Calculated properties

Q: What does a mean-field microkinetic model on r2SCAN+rVV10//rev-vdW-DF2 (worse than guessing on published processes) give for thermal ALD of Ni2Al3 on Al-terminated Ni2Al3(10-11) from Ni(EtCp)2, then AlCl3, then H2 (doses: 10 Pa for 2 s then 100 Pa for 10 s then 100 Pa for 10 s, with 5 s purges) (remark: this model missed its lab check; the model has no sink for the precursor's carbon, so any that stays limits growth; no growth of Ni2Al3, with solid C favoured; that may be false, as this functional puts deposition too far uphill)?
A: The net number of Al atoms deposited per unit area per cycle at 200 °C is 0.00 atoms/nm², the net number of Ni atoms deposited per unit area per cycle at 200 °C is 0.00 atoms/nm², the net number of Al atoms deposited per unit area per cycle at 300 °C is 0.00 atoms/nm² and the net number of Ni atoms deposited per unit area per cycle at 300 °C is 0.00 atoms/nm².

Task: estimate the result of a mean-field microkinetic model on optB88-vdW//rev-vdW-DF2 (worse than guessing on published processes) for thermal ALD of RuAl on Al/Ru-terminated RuAl(110) from Ru(dmbd)(CO)3, then Al(C2H5)3 (doses: 10 Pa for 2 s then 100 Pa for 10 s, with 5 s purges, dmbd: 2,3-dimethylbutadiene) (remark: this model missed its lab check; the model has no sink for the precursor's carbon, so any that stays limits growth; no growth of RuAl, with solid C favoured; that may be false, as this functional puts deposition too far uphill; not yet steady).
Answer: net number of Al atoms deposited per unit area per cycle at 200 °C 0.00 atoms/nm², net number of Ru atoms deposited per unit area per cycle at 200 °C 0.00 atoms/nm², net number of Al atoms deposited per unit area per cycle at 400 °C 0.022 atoms/nm² and net number of Ru atoms deposited per unit area per cycle at 400 °C 0.00 atoms/nm²

Task: estimate the result of a mean-field microkinetic model on optB88-vdW//rev-vdW-DF2 (worse than guessing on published processes) for thermal ALD of CuAl2 on Al/Cu-terminated θ-CuAl2(101) from Cu(P(CH3)3)(acac), then Al(C2H5)3 (doses: 10 Pa for 2 s then 100 Pa for 10 s, with 5 s purges, acac: acetylacetonate) (remark: this model missed its lab check; growth from the precursor alone may be false; the precursor already loosens a ligand as it lands; the model has no sink for the precursor's carbon, so any that stays limits growth; saturation is unsure, as dense layers rebuild the surface; no growth of CuAl2, with solid C favoured; that may be false, as this functional puts deposition too far uphill; the co-reactant alone keeps depositing its own metal; not yet steady; a gap in growth may be false, as a full layer can jam in the model).
Answer: net number of Al atoms deposited per unit area per cycle at 400 °C 0.013 atoms/nm² and net number of Cu atoms deposited per unit area per cycle at 400 °C 0.019 atoms/nm²